First-principles data

Formula; Space group; System; Theory; Remark; Result
Mg3Cd2ZnS6; P3m1; neutral H interstitial (H_i), 48-site supercell; GAM; doubtful: the moment doesn't fit the electron count, so bands are partly filled on this k-mesh; "computed largest gap near E_F 1.621 eV; computed HOMO-LUMO gap 0.000 eV"
Sc4PtAu3; Pmmm; neutral Au antisite on the Sc site (AuSc) (next to 6 Au, 2 Pt and 6 Sc), 32-atom supercell, elemental reference states; PBEsol; -; formation energy E_f 0.2 eV
Ta8CaPd7; Cm; small pair separation; r²SCAN; -; d_min(Ca–Ca) 2.950 Å
magnesium sulphide; Pmmn; neutral S vacancy (VS) (site 1 of 2), 72-atom supercell, S-rich conditions; LDA; doubtful: it includes the strain energy of another functional's geometry; formation energy E_f 4.5 eV